crystal & case & theory & remark & Ce segregation energy relative to the film centre, negative when favourable [eV per Ce] \\
\hline
Pca2_1 Hf$_{0.5}$Zr$_{0.5}$O$_2$ (100) slab in vacuum (6 cation layers) & polar axis c, Hf and Zr in alternate planes, 1×2 cell, bare, doped with 1 Ce for Hf per 51 Å² cell, dopants in the outermost cation layer at the face with the lower vacuum level before doping & r2SCAN on r2SCAN+rVV10 geometries & the same calculation in r2SCAN+rVV10 missed its lab check; the doped film is only metastable; includes a lasting rearrangement of the host & -0.885 \\
isolated TiO$_2$(101) slab of 6 cation layers cleaved from bulk anatase (I41/amd) & 2×1 cell with bare faces: 1 Ce substituted for Ti, 39 Å² cell, dopant layer = 2nd cation layer from the surface & LDA on r2SCAN+rVV10 geometries & the same calculation in r2SCAN+rVV10 missed its lab check & -0.090 \\
Pca2_1 ZrO$_2$ (100) slab in vacuum (6 cation layers) & polar axis c, 1×2 cell, bare surfaces, 1 Ce substituting for Zr per 51 Å² cell, dopants in the second cation layer & LDA on r2SCAN+rVV10 geometries & the same calculation in r2SCAN+rVV10 missed its lab check; the doped film is only metastable with the dopants in the middle & -0.059 \\